DFT results

Calculations on two H sitting in one O vacancy of amorphous Ga-Zn oxide having Ga:Zn = 1:1 (mean across sites, EF at CBM, reservoirs ½O2 and ½H2) with HSE06 (remark: a learned potential made the glass; not checked against measurements) yield a ΔEf (charge +2) of 4.08 eV and a ΔEf (charge 0) of 4.02 eV. With r²SCAN ΔSCF on r²SCAN+rVV10 geometries, we obtain for a surface Mo atom (bonded to 10 Mo, and to O of the adsorbate; 0.1 Å above the adsorbate-free surface's top heavy atom; one of 3 alike) beside intact adsorbed Si(OEt)4 on pristine Mo(110) (adsorbed at a surface density of 0.89 × 10¹⁴ per cm²) (remark: its lab check passed, but had no case like this; partly dissociated, with a bond stretched by over 18%) a Mo 3d5/2 BE (vs. EF, one-point calibration to experiment) of 227.86 eV, a XPS chemical shift of Mo 3d5/2 from the substrate component of -0.04 eV, an initial-state contribution to the substrate-referenced molybdenum 3d5/2 binding-energy shift of 0.10 eV and a screening component of the substrate-referenced molybdenum 3d5/2 binding-energy shift of -0.14 eV. Calculations on the aqueous conversion of [Ti(C2O4)(OH)3(H2O)]⁻ (distorted octahedral, singlet, ligand bound by 2 carboxyl O) to [TiO(C2O4)(OH)(H2O)]⁻ (square pyramidal, singlet, ligand bound by 2 carboxyl O) (balanced by liquid water; ligand, in any protonation state: oxalate) with ωB97M-V/SMD//B3LYP-D4 with no outer waters (remark: not checked against measurements) yield a change in standard Gibbs free energy at 25 °C of 11.5 kJ/mol. With r²SCAN+rVV10, we obtain for the etch step *WBr + *Br → WBr2(g) (the W is an adatom, and takes Br from the terrace) on W(110) + 3.5 Br nm⁻² (terrace) (cell area 1.13 nm²) (remark: not checked against measurements; a higher saddle may lie on the way; the open-shell product is less sure) an overall activation barrier including product desorption (maximum energy increase from any state to a subsequent one) of 7.04 eV.